RPBE predicts that iron at the cobalt position in Ni2CoS4 [Fddd, #70] (1 out of 4) (remark: doubtful: it includes the strain energy of another functional's geometry) has a substitutional energy of 0.1 eV.